{"formula": "gaseous P(CF3)2⁺", "case": "rearranged, cation of: bis(trifluoromethyl)phosphorus", "xc": "ωB97M-V//ωB97X-D3(BJ)", "lowest-energy spin multiplicity": 1}
{"formula": "pre-reactive complex of the abstraction WO₂Cl₂ + H → WO₂Cl + HCl in the gas phase", "case": "doublet", "xc": "PW6B95-D3(BJ)//ωB97X-D3(BJ)", "remark": "not checked against measurements; strong spin-orbit coupling is left out", "enthalpy change from the free reactants at 298 K [kJ/mol]": -1.3}
{"formula": "In-Ga-O in the amorphous phase (In:Ga at. ratio 3:1)", "case": "In atom (bonded to 5 O; 3.92 Å from the defect) at an O vacancy holding one H (charge +1; as H on metal; the missing O was bonded to 1 In and 2 Ga; nearest metals Ga at 1.7 Å, In at 2.2 Å, Ga at 2.4 Å, Ga at 2.7 Å and Ga at 3.5 Å)", "xc": "r²SCAN", "remark": "not checked against measurements; a learned potential made the glass; without the cell's charged background, about 0.2 eV higher per unit of positive charge; with the core hole its sign may differ", "In 1s binding energy shift without final-state effects, relative to the In average in the defect-free film [eV]": 0.06, "initial-state In 1s core-level shift (CLS) from the same atom's binding energy in the pristine structure [eV]": 0.11}
{"formula": "aqueous-phase conversion of [Al(OH)₂(H₂O)₃]⁺ to [Al(OH)₃(H₂O)₂] with release of H⁺", "xc": "ωB97M-V/SMD//B3LYP-D4 with 12 explicit outer waters plus a DLPNO-CCSD(T) correction found without them", "remark": "the same calculation in ωB97M-V/SMD missed its lab check; the method's mean absolute error on like measurements is 1.9 log units", "pKa (25 °C)": 5.9}
{"formula": "gaseous W(PF3)2⁻", "case": "anion of: bis(trifluorophosphine)tungsten", "xc": "ωB97M-V//ωB97X-D3(BJ)", "lowest-energy spin multiplicity": 2}
{"formula": "a free-standing (10-10) film of 4 cation layers cut from wurtzite (P63mc) GaN", "case": "bare", "xc": "r2SCAN+rVV10", "remark": "not checked against measurements; the k-mesh can miss a band edge", "electron affinity measured from the bulk EC to the mean of the two surface vacuum levels [eV]": 3.81}
{"formula": "gaseous HfCl3(OtBu)⁻", "case": "doublet, anion of: (tert-butoxo)trichlorohafnium", "xc": "ωB97X-D3(BJ)", "center-to-ligand Hf-Cl separation [Å]": 2.448, "Hf–O interatomic distance [Å]": 1.939, "smallest ∠(Cl–Hf–Cl) [degrees]": 93, "max. bond angle Cl-Hf-Cl [degrees]": 149, "smallest Cl–Hf–O bond angle [degrees]": 95, "widest angle at hafnium between Hf–Cl and Hf–O bonds [degrees]": 146}
{"formula": "N at the coincidence interface of Mo(110) with N-terminated WC-type TaN(0001)", "case": "one solute atom per 1.05 nm², matched at 15:14 surface cells, rotated by 0.4°, TaN strained by 1.4% and -0.7%", "xc": "r²SCAN", "remark": "not checked against measurements; an idealized interface, with no sites tried inside the TaN", "E_seg at the most stable segregation site, relative to an interstitial site in bulk Mo (negative if bound) [eV]": -2.15}
{"formula": "bare TiN(100)", "case": "reaction [C4H9S]* + MoCl5 → Cl* + [C4H9S]MoCl4 at a full inhibitor layer of butanethiol (bound by BuSH → C4H9S* + ½ H2; 5.6 per nm²), less one molecule per cell,, 1.78 nm² cell, gas at 10 Pa", "xc": "transition-state theory on r2SCAN+rVV10", "remark": "not checked against measurements; from a constrained structure, not a true saddle; other bonds change too; the adsorbed precursor is ionized, so this holds only at about one per cell; the reference layer relaxed to a lower form; the top may be a constrained point on the way into the layer; with estimated vibrations", "log10(r_net / s⁻¹) per site at 250 °C, competing reactions neglected": 3.3, "log10(r_net / s⁻¹) per site at 400 °C, competing reactions neglected": 2.4, "log10(r_net / s⁻¹) per site at 550 °C, competing reactions neglected": 1.8}
{"formula": "In-Zn-O in the amorphous phase (In:Zn at. ratio 1:5)", "case": "H atom (neighbours Zn at 1.69 Å (which has 3 O), Zn at 1.86 Å (4 O), Zn at 2.01 Å (2 O); nearest O at 2.72 and 2.90 Å) at an O vacancy holding one H (charge -1; as H on metal; the missing O was bonded to 4 Zn; nearest metals Zn at 1.8 Å, Zn at 1.9 Å, Zn at 2.1 Å, Zn at 2.7 Å and Zn at 3.1 Å)", "xc": "HSE06 on r2SCAN geometries", "remark": "such values missed their lab check, which had only other elements; a learned potential made the glass; it may ionize in a larger cell; metals trap two of the electrons, and in HSE06 such forms are almost never as stable as charge +1; the sign means little, as η is near 1", "C_Q (e²qQ/h) of ²H [MHz]": -0.038, "asymmetry parameter η of the electric field gradient tensor": 0.89}
{"formula": "gaseous SiMe(NH2)", "case": "name: amido(methyl)silicon", "xc": "ωB97M-V//ωB97X-D3(BJ)", "Si 3p AO contribution to the ionized MO (vertical ionization) [%]": 45, "Si 3s AO contribution to the ionized MO (vertical ionization) [%]": 29, "C 2p AO contribution to the ionized MO (vertical ionization) [%]": 13, "H 1s AO contribution to the ionized MO (vertical ionization) [%]": 6, "rms radius of the hole orbital for vertical ionization [Å]": 1.7}
{"formula": "porous organosilica glass (SiCOH) with Me/Si = 2/3 (simulation cell: Si₂₇C₁₈O₄₅H₅₄)", "case": "reaction Si-CH3 + H2O → Si-OH + CH4 of one molecule with one Si-CH3 bond, at one 1.84 Å bond picked as typical, with the attacked Si bonded to 3 O and 1 C, and the leaving C to 3 H and 1 Si at angles of 111°, 111° and 111° to the bond", "xc": "PBE0-D3(BJ) on r2SCAN+rVV10 geometries", "remark": "the same calculation in r2SCAN+rVV10 missed its lab check on reaction energies; the glass is a bond-switching model", "net reaction energy (zero at infinitely separated molecule and glass, byproduct evolved as free gas, exothermic negative) [eV]": -1.01}